compound	space group	system	theory	work function φ [eV]	experiment
SnP3	R-3m	(0001) surface, ending in Sn over 3 P	r2SCAN	4.7	-
(110)-oriented Sc4S3 surface	Cmmm, No. 65	terminated by 2 Sc, with 2 S beneath	r2SCAN	4.1	-
(001)-oriented FeB-type PtY surface	Pnma, No. 62	PtY-terminated, with PtY beneath	r2SCAN	3.2	-
Y2Mn2B2C	C2/m	(100) surface, ending in Y over C	r2SCAN	3.0	-
(100)-oriented eta-carbide Cr3Nb3C surface	-	terminated by 2 Cr, with Nb beneath	r2SCAN	4.2	-
(031)-oriented Y3Si5 surface	Fdd2, No. 43	terminated by 2 Si, with 3 Y beneath	r2SCAN	3.8	-
FeTi3S6	P-31c	(10-10) surface, ending in half a plane of Fe2S4 over Ti3S4	r2SCAN	5.2	-
(011)-oriented Ba3Sb4O surface	P2_1/c, No. 14	Sb-terminated, with Sb and Sb beneath	r2SCAN+rVV10	3.4	-
(0001)-oriented GaZn2Pt surface	P6_3/mmc, No. 194	Zn-terminated, with PtGa beneath	r2SCAN	4.1	-
ZrCr2	Cmcm	(001) surface, ending in 3 Cr over Zr	r2SCAN	4.3	-
CoNi5	C2/m	(20-1) surface, ending in 3 Ni over CoNi2	r2SCAN	4.9	-
(011)-oriented TiHf3N2 surface	Amm2, No. 38	terminated by half a plane of Hf, with N and Ti beneath	r2SCAN	3.7	-
(11-20)-oriented Ca8SrBa4 surface	R-3m, No. 166	Ca8SrBa4-terminated, with Ca8SrBa4 beneath	r2SCAN	2.6	-
(110)-oriented Al10Cr2Ca surface	P4/nmm, No. 129	CaAl4-terminated, with Al and Al beneath	r2SCAN	3.9	-
(0001)-oriented In2Pd4LaSr surface	P-6m2, No. 187	terminated by half a plane of Sr, with Pd beneath	r2SCAN	2.2	-
(10-10)-oriented C40 vanadium disilicide surface	-	V-terminated, with 2 Si beneath	r2SCAN	3.7	VSi2 (P6222): work function 3.2 eV (298 K)
sulvanite-type Cu3VTe4	P-43m	(111) surface, ending in V over 4 Te	r2SCAN+rVV10	4.5	-
Heusler Pd2HfSn	Fm-3m	(100) surface, ending in HfSn over 2 Pd	r2SCAN	3.7	-
(110)-oriented Mn4AgO8 surface	I4/m, No. 87	terminated by half a plane of Ag, with O beneath	r2SCAN	5.7	-
(110)-oriented Cu3Ni surface	Cmmm, No. 65	NiCu-terminated, with 2 Cu beneath	r2SCAN	5.0	-
Cr4As3	Cm	(001) surface, ending in Cr over As	r2SCAN	3.8	-
(110)-oriented V5Ge3 surface	I4/mcm, No. 140	terminated by 2 Ge, with 2 V beneath	r2SCAN	4.7	-
Pd3Be	Cmcm	(021) surface, ending in Pd over Be	r2SCAN	4.9	-
(010)-oriented PdMgSi surface	P2_1/c, No. 14	PdMgSi-terminated, with PdMgSi beneath	r2SCAN	4.2	-
(100)-oriented WTa surface	P4/nmm, No. 129	terminated by half a plane of WTa, with WTa beneath	r2SCAN	4.1	-
(110)-oriented Sn7Ir3 surface	Im-3m, No. 229	terminated by half a plane of Sn, with IrSn2 beneath	r2SCAN	4.2	-
(110)-oriented Pd3SrO4 surface	Pm-3n, No. 223	Pd-terminated, with PdO2 beneath	r2SCAN	4.4	-
(001)-oriented CuHfSiAs surface	P4/nmm, No. 129	terminated by 2 Cu, with As beneath	r2SCAN	5.0	-
(010)-oriented Sn2La surface	Cmmm, No. 65	Sn-terminated, with La beneath	r2SCAN	3.2	-
Sr3Rh8B6	Fmmm	(111) surface, ending in Rh over Sr	r2SCAN	3.2	-
(10-1)-oriented IrBiO4 surface	P2_1/c, No. 14	terminated by 2 O, with O beneath	r2SCAN	5.7	-
(001)-oriented Sn2La5O12 surface	C2/m, No. 12	La-terminated, with 2 O beneath	r2SCAN	3.4	-